Calculated properties

C14 Mg2Lu in P63/mmc by DFT-r2SCAN → ΔEf -0.05 eV/atom
copper tin sulfide Cu7Sn3S10 in C2 by DFT-PBE → ΔEf -0.34 eV/atom
AcBiFe2O6 in Imm2 by r²SCAN+U → ΔEf -2.18 eV/atom
MnGeTe3 in R-3 by r²SCAN+rVV10 → ΔEf -0.27 eV/atom
nickel cadmium phosphide Ni4CdP3 in Imm2 by DFT-r2SCAN → ΔEf -0.44 eV/atom
PbFCl-type PrOCl in P4/nmm by DFT-r2SCAN → ΔEf -3.39 eV/atom [measured: formation enthalpy = -242 kcal/mol, or -3.5 eV/atom (298 K)]
titanium dioxide in C2/m by DFT-PBE → ΔEf -3.03 eV/atom [measured: TiO2 (phase not stated): formation enthalpy = -912 kJ/mol (298 K)]
rubidium calcium titanium fluoride Rb2CaTiF6 in Fm-3m by DFT-r2SCAN → ΔEf -3.43 eV/atom